DFT results

According to r²SCAN, BaZn₂ in C2/c, No. 15 has an unscreened plasma frequency of 3.52 eV, a v_F,rms of 4.80 ×10⁵ m/s, an electrical resistivity times electron MFP of 22.0 ×10⁻¹⁶ Ω m², a minimum plasma frequency of 3.27 eV, a highest plasma frequency ω_p in any direction of 3.90 eV and a ρλ along the most favorable axis of 18.3 ×10⁻¹⁶ Ω m².

According to r2SCAN+U, Mn₂AsO₆ in P4₂/mnm, No. 136 has an unscreened plasma frequency of 1.21 eV, a v_F,rms of 1.90 ×10⁵ m/s, an electrical resistivity times electron MFP of 70.0 ×10⁻¹⁶ Ω m², a minimum plasma frequency of 0.77 eV, a highest plasma frequency ω_p in any direction of 1.37 eV and a ρλ along the most favorable axis of 55.5 ×10⁻¹⁶ Ω m².

According to r²SCAN, Au₂GaBi in R-3m, No. 166 has an unscreened plasma frequency of 7.89 eV, a v_F,rms of 11.4 ×10⁵ m/s, an electrical resistivity times electron MFP of 9.47 ×10⁻¹⁶ Ω m², a minimum plasma frequency of 7.69 eV, a highest plasma frequency ω_p in any direction of 8.28 eV and a ρλ along the most favorable axis of 8.52 ×10⁻¹⁶ Ω m².

According to r²SCAN, Sc₁₀C₃Sb₄ in I4/mmm, No. 139 has an unscreened plasma frequency of 2.99 eV, a v_F,rms of 3.02 ×10⁵ m/s, an electrical resistivity times electron MFP of 18.2 ×10⁻¹⁶ Ω m², a minimum plasma frequency of 1.84 eV, a highest plasma frequency ω_p in any direction of 3.42 eV and a ρλ along the most favorable axis of 13.9 ×10⁻¹⁶ Ω m².

At the r2SCAN+rVV10 level, BiSc₅Te₄ in Immm, No. 71 shows an unscreened plasma frequency of 4.27 eV, a v_F,rms of 5.21 ×10⁵ m/s, an electrical resistivity times electron MFP of 14.7 ×10⁻¹⁶ Ω m², a minimum plasma frequency of 3.92 eV, a highest plasma frequency ω_p in any direction of 4.67 eV and a ρλ along the most favorable axis of 12.6 ×10⁻¹⁶ Ω m².

At the r²SCAN level, Pd₅Ag₇ in C2/m, No. 12 shows an unscreened plasma frequency of 5.70 eV, a v_F,rms of 8.34 ×10⁵ m/s, an electrical resistivity times electron MFP of 12.9 ×10⁻¹⁶ Ω m², a minimum plasma frequency of 5.15 eV, a highest plasma frequency ω_p in any direction of 6.36 eV and a ρλ along the most favorable axis of 9.70 ×10⁻¹⁶ Ω m².

According to r²SCAN, Ag3Zn6Ga2 in C2/m has an unscreened plasma frequency of 6.54 eV, a v_F,rms of 9.97 ×10⁵ m/s, an electrical resistivity times electron MFP of 12.3 ×10⁻¹⁶ Ω m², a minimum plasma frequency of 5.99 eV, a highest plasma frequency ω_p in any direction of 7.03 eV and a ρλ along the most favorable axis of 10.4 ×10⁻¹⁶ Ω m².

At the r²SCAN level, TaRu2Rh in P4/mmm shows an unscreened plasma frequency of 6.91 eV, a v_F,rms of 5.34 ×10⁵ m/s, an electrical resistivity times electron MFP of 5.97 ×10⁻¹⁶ Ω m², a minimum plasma frequency of 6.82 eV, a highest plasma frequency ω_p in any direction of 6.96 eV and a ρλ along the most favorable axis of 5.85 ×10⁻¹⁶ Ω m².

At the r²SCAN level, SrMgAu2Al2 in P-3m1 shows an unscreened plasma frequency of 5.54 eV, a v_F,rms of 9.41 ×10⁵ m/s, an electrical resistivity times electron MFP of 15.6 ×10⁻¹⁶ Ω m², a minimum plasma frequency of 1.88 eV, a highest plasma frequency ω_p in any direction of 6.65 eV and a ρλ along the most favorable axis of 11.0 ×10⁻¹⁶ Ω m².

At the r²SCAN level, Ca3Y3Ge4 in Amm2 shows an unscreened plasma frequency of 1.61 eV, a v_F,rms of 2.38 ×10⁵ m/s, an electrical resistivity times electron MFP of 47.9 ×10⁻¹⁶ Ω m², a minimum plasma frequency of 1.03 eV, a highest plasma frequency ω_p in any direction of 1.98 eV and a ρλ along the most favorable axis of 32.0 ×10⁻¹⁶ Ω m².

According to r²SCAN, Sc₆AsSe₃ in P2₁/m, No. 11 has an unscreened plasma frequency of 1.54 eV, a v_F,rms of 2.02 ×10⁵ m/s, an electrical resistivity times electron MFP of 45.1 ×10⁻¹⁶ Ω m², a minimum plasma frequency of 1.32 eV, a highest plasma frequency ω_p in any direction of 1.73 eV and a ρλ along the most favorable axis of 36.2 ×10⁻¹⁶ Ω m².

According to r2SCAN+rVV10, Y₄PtAsTe₂ in P2/m, No. 10 has an unscreened plasma frequency of 2.65 eV, a v_F,rms of 3.56 ×10⁵ m/s, an electrical resistivity times electron MFP of 26.3 ×10⁻¹⁶ Ω m², a minimum plasma frequency of 2.28 eV, a highest plasma frequency ω_p in any direction of 2.97 eV and a ρλ along the most favorable axis of 21.5 ×10⁻¹⁶ Ω m².

At the r²SCAN level, Pd₂Pt₃Zn₃ in Immm, No. 71 shows an unscreened plasma frequency of 4.41 eV, a v_F,rms of 5.34 ×10⁵ m/s, an electrical resistivity times electron MFP of 15.6 ×10⁻¹⁶ Ω m², a minimum plasma frequency of 3.77 eV, a highest plasma frequency ω_p in any direction of 5.15 eV and a ρλ along the most favorable axis of 13.2 ×10⁻¹⁶ Ω m².

According to r²SCAN, Ti2Mo4In3C3 in C2/c has an unscreened plasma frequency of 2.49 eV, a v_F,rms of 2.70 ×10⁵ m/s, an electrical resistivity times electron MFP of 22.4 ×10⁻¹⁶ Ω m², a minimum plasma frequency of 2.00 eV, a highest plasma frequency ω_p in any direction of 2.84 eV and a ρλ along the most favorable axis of 18.1 ×10⁻¹⁶ Ω m².

According to r²SCAN, Y₅Ge₆ in Cmmm, No. 65 has an unscreened plasma frequency of 3.26 eV, a v_F,rms of 4.80 ×10⁵ m/s, an electrical resistivity times electron MFP of 23.8 ×10⁻¹⁶ Ω m², a minimum plasma frequency of 1.90 eV, a highest plasma frequency ω_p in any direction of 4.68 eV and a ρλ along the most favorable axis of 11.8 ×10⁻¹⁶ Ω m².

According to r²SCAN, Y₈C₃OS₃ in R-3m, No. 166 has an unscreened plasma frequency of 2.87 eV, a v_F,rms of 4.33 ×10⁵ m/s, an electrical resistivity times electron MFP of 28.4 ×10⁻¹⁶ Ω m², a minimum plasma frequency of 2.57 eV, a highest plasma frequency ω_p in any direction of 3.01 eV and a ρλ along the most favorable axis of 25.8 ×10⁻¹⁶ Ω m².